Computed values

W (space group Pm-3n), Cl_{i} diffusion, in 1 bar HCl + 1 bar H2, dilute limit assumed, compound phases excluded | r2SCAN + harmonic transition-state theory (remark: not checked against measurements) | log₁₀[Φ/(atoms m⁻¹ s⁻¹)] at 100 °C: -95.7 | log₁₀[Φ/(atoms m⁻¹ s⁻¹)] at 400 °C: -45.4 | log₁₀[Φ/(atoms m⁻¹ s⁻¹)] at 800 °C: -21.9
heterobilayer with SnSe2 on top of polar CuBiP2Se6, SnSe2 on the polar layer's Cu-bearing face, √3×√3 on 1×1 cells twisted by 30°, polar layer strained to fit with its dipole pointing at the interface | optB86b-vdW (remark: not checked against measurements; sensitive to the choice of valence shells) | Eb: 21.15 meV/Å² | interlayer distance between facing atomic planes: 3.020 Å
a C dangling bond (backed by three C, a C on a Si site of the top layer) near the interface of SiO2 on the polar faces of 4H-SiC (model 4), 0.9 Å into the 4H-SiC from interface 1, the Si face, (0001), of 4H-SiC against SiO2, total charge 0, reaction: C-Cl + H2O → C-OH + HCl | RPBE (remark: one path at one site in one model; an end point may not be fully relaxed; not checked against measurements) | reverse barrier: 2.17 eV
rutile TiO2 (space group P4_2/mnm), Ir dopant on a Ti site, charge +3, spin 1, about D2h symmetry, nucleus: Ir with 6 O at 1.88 to 1.89 Å, part of the defect and with the most spin | PBEsol on HSE06 geometries (remark: transition-metal guests' couplings missed their lab check; the ground state is unsure; much of the isotropic part may be the PAW potential's error; the PAW potential made test molecules' isotropic parts too large; the orbital term is left out, and may be large; the isotropic part lacks core polarization) | A_iso(¹⁹³Ir): -46.3 MHz
MoP (space group P-6m2), isolated 0.65 nm thick (11-20) slab, 4-atomic-layer slab, ordered F adsorption on the top side at a coverage of 5.6 × 10¹⁴ atoms/cm², conduction along [1-100] at 300 K | r2SCAN meta-GGA (remark: not checked against measurements; very sensitive to the Fermi level) | ballistic conductance per unit width: 1.16 G₀/nm | area-specific ballistic conductance G_bal/A: 0.139 ×10¹⁵ S/m² | ballistic conductance per area normalized to the bulk value: 0.235 | CRTA conductivity divided by the bulk value at identical τ: 0.0554 | ballistic conductance relative to the clean film along the same crystal direction: 0.454
otherwise H-terminated Ge(110), band of the rock of AsH2 bonded to Ge (mixed with the wag of AsH2 bonded to Ge; one mode per cell) at the reacting site after the step AsH3(g) → AsH2* + H* (at two bonded surface atoms (bare Ge and bare Ge)), computational cell 1.4 nm² in area | r2SCAN+rVV10 (remark: not checked against measurements; the product may have lower forms) | integrated IR absorption intensity per cell, polarised along the surface normal: 0.0 km/mol
O3(ads) → O2(ads) + O(ads) on Ir(211) with 1.6 nm⁻² of preadsorbed hexafluoroacetylacetonate, 1.82 nm² cell, hfac: hexafluoroacetylacetonate | harmonic transition-state theory on rev-vdW-DF2 (remark: this method missed its lab check on clean surfaces' barriers; a stray imaginary mode, so a lower structure may lie near; no saddle was found on the path; may be too fast, as any rise to the separated fragments isn't counted) | log10 of the reverse reaction rate per site in s⁻¹ at unit coverages and 300 °C: -11.4
slab of AlN(10-10) with one NH2 adsorbed at each top-layer Al site and one H at each top-layer N site, etch step *NH + HF(g) → F (held as an anion, near the surface but with no covalent bond to it) + *NH-H (HF splitting its H-F bond), simulation box with 0.93 nm² in-plane area | r2SCAN+rVV10 | slab HOMO energy vs. vacuum before the reaction step: -5.28 eV | slab LUMO energy vs. vacuum before the reaction step: -1.14 eV
Cl on the N site at the (11-21) twin boundary in WC-type TaN, one solute per 0.66 nm² of boundary area | RPBE (remark: not checked against measurements) | E_seg at the most stable segregation site, relative to a substitutional site in bulk TaN (negative if bound): -1.47 eV
free-standing ZrO2 slab (parent phase: antipolar orthorhombic Pbca, orientation: (010), cation layers: 5), indices defined for lattice constants 10.1, 5.3, 5.1 Å, nothing adsorbed | r2SCAN on r2SCAN+rVV10 geometries (remark: not checked against measurements; it may have no barrier to the lower form; only metastable) | surface energy (mean of both faces): 1.72 J/m2 | E − E(bulk monoclinic P21/c): 590.4 meV per cation | abs(E_vac(top face) − E_vac(bottom face)): 0.00 eV
wurtzite ZnO (space group P6_3mc), P dopant on an O site | r2SCAN meta-GGA | unpaired-electron count n_unp at a net charge of +3: 0.0
C/InAs(110) (single adatom, bare surface) | r2SCAN+rVV10 (remark: a lower site may have been missed; the adatom is metastable, as it's lower once it enters or rearranges the surface) | d(ad–As), shortest, most stable site: 1.83 Å | height above the topmost atom of the clean surface at the most stable adsorption site: 0.02 Å | net Bader charge at the lowest-energy adsorption site: -1.13 e | Hirshfeld spin moment (absolute value) of the adsorbed atom at its global-minimum adsorption site: 0.00 Bohr magnetons